formula  symmetry  system  functional  remark  lattice constant a [angstrom]  c [angstrom]
Fr₂LiYAt₆  I4/mmm  Te substitutional on At (TeAt), 1 in 18  r²SCAN  doubtful: the k-mesh, or the interpolation on it, may be too coarse  8.747  12.41